First-principles data

## BeMg3SeTe3 [Amm2]
DFT (PBEsol) results
atomic volume: 28.6 A^3/atom